1. La2Hf2O7 in the amorphous state, reaction La-O + NH3 → La-NH2 + H-O of one molecule with one La-O bond, minimum over the sampled bonds of this type: rev-vdW-DF2 on r2SCAN+rVV10 geometries (remark: the same calculation in r2SCAN+rVV10 missed its lab check on reaction energies; a learned potential made the glass; the search is unsure in glasses with a metal; the energy may include a settling of the glass) reaction energy (from the free gas and the empty glass, negative if favourable) 0.09 eV
2. Ta2O5 in the amorphous state, reaction Ta-O + H2S → Ta-SH + H-O of one molecule with one Ta-O bond, scission of a representative 1.9 Å bond, with 6 O around the attacked tantalum and 2 Ta subtending 141° at the leaving oxygen: r2SCAN+rVV10 (remark: a learned potential made the glass; other bonds change too) zero-point correction to the energy of the molecule beside the bond before it reacts (relative to the free gas and the empty glass) 0.15 eV
3. SiO2 (amorphous, surface OH: 4.1 nm⁻²), band of the rock of CH3 bonded to C (mixed with the rock of CH3 bonded to N; the lower in wavenumber of 2 such; one mode per cell) at the reacting site after the step O-H* + (O)2Hf(NEtMe)2* → (O)3Hf(NEtMe)* + HNEtMe (earlier: Hf(NEtMe)4 binds at O-H and loses NEtMe as HNEtMe, then the grafted group loses NEtMe as HNEtMe to another O-H), 1.5 nm² supercell: r2SCAN+rVV10 (remark: such values missed their lab check in r2SCAN+rVV10; one small patch, and a learned potential made the glass; the product may have lower forms) harmonic wavenumber 1104 cm-1
4. anatase-TiO2 (101) surface without adsorbates, reaction AlMe2* → AlMe* + Me* (further dissociation; following AlMe3 → AlMe2* + Me*; the grafted Al is bonded to two O of the surface), surface cell area 1.16 nm²: RPBE//r2SCAN+rVV10 (remark: not checked against measurements) activation barrier 0.83 eV, reverse barrier 0.14 eV
5. clean (-111) surface of monoclinic HfO2, one impact of a neutral 25 eV Br atom, incidence along the normal, b = 1.69 Å to O at the top and b = 0.10 Å to Hf at depth 0.9 Å below the top, aimed 0.1 Å from the highest Hf atom, slab at 0 K, when the force on the projectile is greatest: RPBE on r2SCAN geometries (remark: not checked against measurements; one trajectory, not a mean) potential energy (relative to the slab at rest and the projectile far away) 18.53 eV
6. GaN, substitutional Fe on the Ga site paired with substitutional Cd on the Ga site, charge 0, spin 2, about C1 symmetry, nucleus: Ga with 4 N at 1.93 to 1.98 Å, 3.18 Å from the atom with the most spin: DD-PBE0 on HSE06 geometries (remark: the isotropic part lacks core polarization) isotropic ⁶⁹Ga hyperfine coupling a 12.7 MHz, axial ⁶⁹Ga hyperfine coupling b (A∥ = a + 2b) 1.52 MHz
7. monoclinic P21/c Hf0.5Zr0.5O2 co-doped with Ba (3.12%) and W (3.12%) on the cation sublattice, stress-free, Hf15Zr15BaWO64 SQS supercell, one configuration: r2SCAN+rVV10 mean static permittivity (at fixed strain) 20.0, lowest principal static permittivity (at fixed strain) 16.2, middle principal static permittivity (at fixed strain) 21.0, highest principal static permittivity (at fixed strain) 22.7
8. one Cs adatom on free-standing monolayer 1T-PtSe2 with one Pt vacancy, at the site where it settles coming from above, 47 atoms per repeat unit of the sheet: r2SCAN+rVV10 highest filled level relative to the vacuum (on the atom's side) -3.80 eV, lowest empty level relative to the vacuum (on the atom's side) -3.51 eV
9. Ga2O3 in the amorphous state, Ga atom (bonded to 4 O; 3.35 Å from the defect) at an O vacancy (charge 0; the missing O was bonded to 3 Ga; nearest metals Ga at 1.4 Å, Ga at 1.5 Å, Ga at 2.8 Å, Ga at 3.2 Å and Ga at 3.3 Å): HSE06 on r2SCAN geometries (remark: such values missed their lab check; a learned potential made the glass) quadrupole coupling C_Q of ⁷¹Ga 16.9 MHz
10. saturated AlN(10-10) with one Al–OH bond per topmost Al and one N–H bond per topmost N, band of the rock of CH3 bonded to N (the 2nd highest in wavenumber of 3 such; 3 modes per cell) at the reacting site after the step O-H* + Hf(NMe2)4 → O-Hf(NMe2)3* + HNMe2, 0.9 nm² supercell: DFT (PBEsol) (remark: not checked against measurements; the product may have lower forms; rough, from few k-points) infrared intensity (per cell, summed over both in-plane directions) 14 km/mol
11. amorphous In-Ga-O with In:Ga = 1:5, O atom (bonded to 1 In and 2 Ga; 3.65 Å from the defect) at interstitial H (charge -1; as H on metal; nearest metals Ga at 1.5 Å, In at 2.2 Å, Ga at 2.7 Å, Ga at 3.1 Å and Ga at 3.2 Å): HSE06 on r2SCAN geometries (remark: such values missed their lab check; a learned potential made the glass; usually not the lowest form at this charge) quadrupole coupling C_Q of ¹⁷O 5.33 MHz
12. polar Pca2₁ phase of Hf0.5Zr0.5O2 with 6.25 cat.% Mg and compensating vacancies on 3.12% of O sites, (001) film, -2% biaxial strain, one Hf15Zr15Mg2O62 SQS, lowest-barrier unconstrained switching path found, 32 f.u.: r2SCAN meta-GGA (remark: not checked against measurements) switching barrier 28.8 meV per formula unit
13. amorphous In-Ga-Zn-O (In:Ga:Zn = 2:3:1), O atom (bonded to 1 In, 1 Ga and 1 Zn; 2.59 Å from the defect) at an O vacancy (charge 0; the missing O was bonded to 2 In and 2 Ga; nearest metals Ga at 1.6 Å, In at 2.0 Å, In at 2.2 Å, Ga at 2.2 Å and Zn at 3.5 Å): LAK on r2SCAN geometries (remark: such values missed their lab check; a learned potential made the glass) quadrupole coupling C_Q of ¹⁷O 2.36 MHz
14. β-Si3N4(0001) (NH2: 6.0/nm², NH: 6.0/nm²), reaction Ta-N-H* + TiCl4 → Ta-N-TiCl3* + HCl (next cycle's ligand exchange; following N-H* + TaCl5 → N-TaCl4* + HCl and then N-TaCl4* + NH3 → N-TaCl3(NH2)* + HCl and then N-TaCl3(NH2)* + NH3 → N-TaCl2(NH2)2* + HCl and then N-TaCl2(NH2)2* + NH3 → N-TaCl(NH2)3* + HCl and then N-TaCl(NH2)3* + NH3 → N-Ta(NH2)4* + HCl; the grafted Ta is bonded to one NH of the surface), 1.50 nm² surface cell: r2SCAN+rVV10 (remark: the saddle covers only a later part of the step) change in the cell's outward dipole (at the transition state, from the surface before the step) -0.62 e Å
15. m-ZrO2, substitutional Mo on the Zr site, charge +1, spin 1/2, about C1 symmetry, nucleus: O with 1 Mo at 1.88 Å and 2 Zr at 2.20 to 2.22 Å, 1.88 Å from the atom with the most spin: PBEsol on HSE06 geometries isotropic ¹⁷O hyperfine coupling a 3.27 MHz, axial ¹⁷O hyperfine coupling b (A∥ = a + 2b) -7.36 MHz, quadrupole coupling eQVzz/h of ¹⁷O 2.92 MHz, net spin on the atom (in its Voronoi cell) 0.037 electrons
16. InGaZnO4 (space group P2/m, No. 10), substitutional Li on the Zn site paired with substitutional Li on the Zn site, Ga and Zn ordered in rows, charge -1, spin 1/2, about Cs symmetry, nucleus: In with 6 O at 2.14 to 2.26 Å, 3.06 Å from the atom with the most spin: HSE06 hybrid DFT (remark: the isotropic part lacks core polarization) isotropic ¹¹⁵In hyperfine coupling a -18.7 MHz, axial ¹¹⁵In hyperfine coupling b (A∥ = a + 2b) -0.54 MHz